First-principles data

Within r²SCAN, rock-salt PbTe [Fm-3m] is found to have a shear modulus (Hill average) of 26.57 GPa, a Young's modulus (Hill average) of 66.22 GPa, an elastic constant C11 of 117.1 GPa, an elastic constant C12 of 6.63 GPa, an elastic constant C44 of 15.49 GPa and a Poisson's ratio (Hill average) of 0.246. When PbTe (Fm-3m) is measured, the shear modulus is 22.6 GPa, the Young's modulus is 56 GPa (cubic, 293 K, polycrystal average from single-crystal data), the C11 is 107.2 GPa (302 K, ultrasonic pulse-echo), the C12 is 7.64 GPa (single crystal, 303.2 K), the C44 is 13 GPa (rock salt, 300 K) and the Poisson's ratio is 0.27 (cubic, polycrystal, 293 K).

Within PBE0@PBE, a two-dimensional crystal of gold(I) bromide (AuBr) [P42/ncm] (4 layers thick) is found to have an electron affinity of 2.97 eV.

The (100) surface of LuNi2B2C [I4/mmm] (7.0 Å film) was studied in GGA-PBE, where its mean distance to the nearest neighbour equals 1.826 Å, its distance between the film's outermost nuclei equals 5.420 Å and its shortest distance between two atoms equals 1.456 Å.

Within DFT-LDA, TiMoSe4 [P-6m2] is found to have a density of states within about 0.4 eV of the Fermi level of 0.295 states/eV per atom.

Within optB88-vdW, a (110) slab of rock-salt lithium chloride (slab thickness = 3.6 Å) is found to have an electron affinity of 1.61 eV.

half-Heusler VFeSb was studied in SevenNet-0 (machine-learned potential), where its longitudinal speed of sound in a polycrystal equals 4.299 km/s, its transverse speed of sound in a polycrystal equals 1.466 km/s and its elastic Debye temperature equals 195.1 K.

A two-dimensional crystal of Hf3Zr2S9Se [Cm] (2 layers thick) was studied in DFT-LDA (remark: doubtful), where its electron affinity equals 5.40 eV.

The (11-20) surface of Zn2SSe [P3m1] (5.8 Å film) was studied in MACE-MPA-0 (machine-learned potential), where its surface energy equals 0.35 J/m2.

A neutral oxygen vacancy (site 8 of 8) in ZrTi3O8 [Pm] (24-site supercell, all Δμ = 0 relative to the elemental phases) was studied in r2SCAN+rVV10 (remark: doubtful: it includes the strain energy of another functional's geometry), where its formation energy equals 5.62 eV.

Within GGA-PBE, Ta4Nb4CP7 [Imm2] is found to have an energy of mixing from TaNbP2 and TaNbC2 in the Pmm2 structure of 58.06 meV/atom.

Within GGA-PBE, Sn2GeSiC2N8 [Pm] is found to have a mean distance from Si to its 4 nearest neighbours of 1.759 Å and a mean distance from C to its 4 nearest neighbours of 1.588 Å.

Substitutional calcium on the lanthanum site (next to 7 Br and 2 Cl) in LaBr2Cl [Pm] (Ca doping level: 25%) was studied in PW91, where its net spin moment of the cell equals 1 μB and its largest spin moment on one atom equals 0.310 μB.

Within revPBE, PdSeS [Pca21] (remark: doubtful: it includes the strain energy of another functional's geometry) is found to have a formation energy of -0.15 eV/atom.

Within GGA-PBE, the (100) surface of WGeSi [I4mm] (9.9 Å film) is found to have a work function of 4.79 eV.

Within GGA-PBEsol, a neutral potassium vacancy in K2PdH4 [I4/mmm] (supercell of 35 atoms) is found to have a mean outward shift of the defect site's first shell of neighbours of 0.015 Å and a largest shift of a host atom of 0.119 Å.

Within SevenNet-l3i5 (machine-learned potential), MgCdZn2O4 [Pm] is found to have a bulk modulus of 116 GPa.

Within optB88-vdW, silicon carbide (SiC) [I-4m2] (+0.5% biaxial strain in the (001) plane) is found to have a calculated widest gap near the Fermi level of 1.458 eV and a calculated gap between filled and empty levels of 1.458 eV. In experiments on unstrained SiC (2H), the band gap is 3.33 eV (low temperature).

CsCl-type ZrOs was studied in r²SCAN, where its formation energy equals -0.64 eV/atom.

Within GGA-PBEsol, Cd3F2Br2Cl2 [Fmmm] is found to have a formation energy of -1.29 eV/atom.

A two-dimensional crystal of TiPtSeS2Te was studied in GGA-PBE, where its formation energy equals -0.72 eV/atom.

Substitutional cadmium on the yttrium site in ScYAlN3 [P3m1] (substitution level 1/4) was studied in AM05 (remark: doubtful), where its net spin moment of the cell equals 0.208 μB and its largest spin moment on one atom equals 0.023 μB.

Within HSE, CoSbS [P213] is found to have a calculated band gap of 1.32 eV. Measurements on CoSbS (Pbca) find a band gap of 0.69 eV (thermal gap from high-temperature resistivity, Arrhenius fit of resistivity).

Neutral calcium on the germanium site in Ca2Pd3Ge [R-3m] (supercell of 24 atoms) was studied in r²SCAN, where its density of states within about 0.4 eV of the Fermi level equals 0.426 states/eV per atom.

A (010) slab of HZO (HfZrO4) [Pmmn] (slab thickness = 5.4 Å) was studied in PBE0@PBE, where its ionization potential equals 6.20 eV.

Within PET-OMat-S (machine-learned potential), NaAu2CdGe2 [Imm2] is found to have a lowest optical phonon at the zone centre (negative if imaginary) of 35.07 cm⁻¹.

Substitutional selenium on the sulfur site (next to 3 Cd and 1 Mn) in Cd2MnS3 [P3m1] (substitution level 1/12) was studied in GGA-PBE (remark: not the ground state), where its net spin moment of the cell equals 20 μB and its largest spin moment on one atom equals 4.193 μB.

A two-dimensional crystal of Sb3GaSe3STe2 was studied in GGA-PBEsol (remark: doubtful), where its electron affinity equals 4.69 eV.

Within GGA-PBEsol, AlBN2 [P3m1] is found to have a volume of 8.2 Å³/atom.

Substitutional phosphorus on the sulfur site (next to 3 W) in WVS4 [P-6m2] (substitution level 1/16) was studied in PBE+D3(BJ), where its lattice constant a equals 3.156 Å, its lattice constant c equals 11.67 Å, its mean distance from the doped site to its 3 nearest neighbours equals 2.422 Å and its change in volume per atom equals -0.878 %.

Within HSE, a two-dimensional crystal of Mo4S6TeSe (remark: doubtful) is found to have an electron affinity of 4.20 eV.

A sheet of Bi4Te3S3 was studied in GGA-PBEsol, where its energy of mixing from Bi2Te3 and Bi2S3 as such sheets equals 43.17 meV/atom.

Ni2GeSi [Pmc21] was studied in GGA-PBEsol (remark: without LO-TO splitting), where its highest zone-center phonon equals 384 cm-1.